Computed values

* (100)-oriented AlIn2Sb3 surface [Pmmn, no. 59], 10.0 Å thick layer: HSE06 vacuum work function 4.25 eV
* (100)-oriented PbAu2Y2 surface [P42/mnm, no. 136], 7.9 Å thick layer: PBEsol vacuum work function 3.59 eV